Calculated properties

B20 PtAl in P213, at 3 GPa / PBEsol / mean density of states in a window of roughly ±0.2 eV centred on EF: 0.161 states/eV per atom